{"compound": "CoNi3Si8", "space_group": "Cmmm, No. 65", "method": "GGA-PBEsol", "mean atomic volume [Å^3/atom]": 12.8}
{"compound": "MgZnO2", "space_group": "Pm, No. 6", "system": "+0.5% biaxial strain in the (001) plane", "method": "GGA-PBE", "strain energy per atom [meV atom⁻¹]": 0.450, "mean biaxial stress (tension positive) [GPa]": 1.677}